DFT results

r2SCAN+rVV10 gives the band of the O-H stretch of hydrogen-bonded OH bonded to two Al (2 modes per cell) at the reacting site before the step O-H* + Hf(MeCp)2Me(OMe) → O-Hf(MeCp)2(OMe)* + CH4 on α-Al2O3(0001) (hydroxylated, bridging OH: 15.3 nm⁻²) (1.4 nm² cell) (remark: such values missed their lab check in r2SCAN+rVV10) an intensity-weighted ⟨ν̃_harm⟩ of 3583 cm^-1 and an ω_harm (D in place of H) of 2608 cm^-1. RPBE at r2SCAN's lattice gives hydrogen at an interstitial site adjacent to oxygen-site carbon in polar orthorhombic hafnium oxide (No. 29) (charge -3, at a 4-fold site of O, C1 symmetry, local vibrational mode: the 2nd highest of 4) a harmonic wavenumber of 1242 cm^-1. RPBE at r2SCAN's lattice gives nitrogen at an interstitial site adjacent to substitutional tin in silicon-I (charge -1, Cs symmetry, local vibrational mode: the highest of 3) a harmonic wavenumber for a supercell of 64 lattice sites with single-k-point sampling of 900 cm^-1. DFT-PBEsol predicts that the band of the skeletal bend at CH bonded to two C (the lower in wavenumber of 2 such; one mode per cell) at the reacting site after the step O-H* + SiPh(OMe)3 → O-SiPh(OMe)2* + MeOH on low-cristobalite SiO2(101) (single-silanol coverage: 4.9 nm⁻²) (1.6 nm² cell) (remark: such values missed their lab check in r2SCAN+rVV10; the product may have lower forms) has a harmonic wavenumber of 606 cm^-1. ωB97X-D3(BJ) predicts that gaseous GeHI2⁻ (singlet, anion of: diiodogermyl radical) has an ω_harm (mode 1 of 6, numbered by increasing wavenumber) of 60 cm^-1, an ω_harm (mode 2 of 6, numbered by increasing wavenumber) of 194 cm^-1, an ω_harm (mode 3 of 6, numbered by increasing wavenumber) of 203 cm^-1, an ω_harm (mode 4 of 6, numbered by increasing wavenumber) of 618 cm^-1, an ω_harm (mode 5 of 6, numbered by increasing wavenumber) of 655 cm^-1 and an ω_harm (mode 6 of 6, numbered by increasing wavenumber) of 1888 cm^-1. DFT-r2SCAN gives hydrogen at an interstitial site adjacent to oxygen-site nitrogen in IGZO (No. 10) (Ga and Zn ordered in rows, charge 0, Cs symmetry, local vibrational mode: the 2nd highest of 3, a bend or wag of H across its bond to N) a harmonic wavenumber of 990 cm^-1 and a harmonic LVM frequency (defect nitrogen as ¹⁵N instead of ¹⁴N) of 988 cm^-1. r2SCAN+rVV10 predicts that a loss peak (mostly the antisymmetric N-H stretch of weakly hydrogen-bonded NH2 bonded to Hf and Si) in the infrared difference spectrum (after less before, reacting groups only, field normal to the surface, 20 cm-1 line width) of the step N-HfCl3* + NH3 → N-HfCl2(NH2)* + HCl (earlier: HfCl4 binds at N-H and loses Cl as HCl) on β-Si3N4(0001) surface terminated with 6.0 NH2 and 6.0 NH per nm² (1.5 nm² cell) (remark: such values missed their lab check in r2SCAN+rVV10; the product may have lower forms) has a harmonic wavenumber of 3557 cm^-1. RPBE predicts that hydrogen at an interstitial site adjacent to boron-site magnesium in h-boron nitride (No. 194) (at the measured lattice, charge 0, Cs symmetry, local vibrational mode: the only one, mainly a stretch of N-H) has a harmonic wavenumber of 3313 cm^-1. ωB97X-D3(BJ) gives gaseous RuOF2⁻ (doublet, anion of: difluorooxoruthenium) an ω_harm (mode 1 of 6, numbered by increasing wavenumber) of 136 cm^-1, an ω_harm (mode 2 of 6, numbered by increasing wavenumber) of 147 cm^-1, an ω_harm (mode 3 of 6, numbered by increasing wavenumber) of 204 cm^-1, an ω_harm (mode 4 of 6, numbered by increasing wavenumber) of 521 cm^-1, an ω_harm (mode 5 of 6, numbered by increasing wavenumber) of 532 cm^-1 and an ω_harm (mode 6 of 6, numbered by increasing wavenumber) of 1024 cm^-1. ωB97X-D3(BJ) gives gaseous OsOCl2⁺ (doublet, cation of: dichlorooxoosmium) an ω_harm (mode 1 of 6, numbered by increasing wavenumber) of 123 cm^-1, an ω_harm (mode 2 of 6, numbered by increasing wavenumber) of 133 cm^-1, an ω_harm (mode 3 of 6, numbered by increasing wavenumber) of 212 cm^-1, an ω_harm (mode 4 of 6, numbered by increasing wavenumber) of 487 cm^-1, an ω_harm (mode 5 of 6, numbered by increasing wavenumber) of 506 cm^-1 and an ω_harm (mode 6 of 6, numbered by increasing wavenumber) of 1172 cm^-1. ωB97X-D3(BJ) gives gaseous Ru(O)H2⁻ (doublet, anion of: dihydridooxoruthenium) an ω_harm (mode 1 of 6, numbered by increasing wavenumber) of 298 cm^-1, an ω_harm (mode 2 of 6, numbered by increasing wavenumber) of 551 cm^-1, an ω_harm (mode 3 of 6, numbered by increasing wavenumber) of 681 cm^-1, an ω_harm (mode 4 of 6, numbered by increasing wavenumber) of 976 cm^-1, an ω_harm (mode 5 of 6, numbered by increasing wavenumber) of 1836 cm^-1 and an ω_harm (mode 6 of 6, numbered by increasing wavenumber) of 1861 cm^-1. ωB97X-D3(BJ) gives gaseous GeClI (name: chloroiodogermylene) an ω_harm (mode 1 of 3, numbered by increasing wavenumber) of 123 cm^-1, an ω_harm (mode 2 of 3, numbered by increasing wavenumber) of 260 cm^-1 and an ω_harm (mode 3 of 3, numbered by increasing wavenumber) of 409 cm^-1. r2SCAN+rVV10 gives the band of the Al-N stretch of NH2 bonded to Al (mixed with the motion of the slab's own bonds; one mode per cell) at the reacting site after the step N-H* + Hf(NEtMe)4 → N-Hf(NEtMe)3* + HNEtMe on AlN(10-10) with all Al on-top sites singly occupied by NH2 and all N on-top sites by H (0.9 nm² cell) (remark: noisy force constants; the product may have lower forms) a harmonic wavenumber of 726 cm^-1 and an ω_harm (D in place of H) of 707 cm^-1. HSE06 at r2SCAN's lattice predicts that oxygen at an interstitial site adjacent to nitrogen at an interstitial site in 4H-silicon carbide (4H polytype, charge +1, Cs symmetry, local vibrational mode: the highest of 5 found about its light atoms) has a harmonic wavenumber of 1360 cm^-1. RPBE at r2SCAN's lattice predicts that hydrogen at an interstitial site in baddeleyite (zirconia) (charge -1, C1 symmetry, local vibrational mode: the 3rd highest of 3) has a harmonic wavenumber of 939 cm^-1. ωB97X-D3(BJ) gives gaseous PClBr2⁺ (doublet, cation of: dibromochlorophosphine) an ω_harm (mode 1 of 6, numbered by increasing wavenumber) of 128 cm^-1, an ω_harm (mode 2 of 6, numbered by increasing wavenumber) of 158 cm^-1, an ω_harm (mode 3 of 6, numbered by increasing wavenumber) of 218 cm^-1, an ω_harm (mode 4 of 6, numbered by increasing wavenumber) of 397 cm^-1, an ω_harm (mode 5 of 6, numbered by increasing wavenumber) of 548 cm^-1 and an ω_harm (mode 6 of 6, numbered by increasing wavenumber) of 646 cm^-1.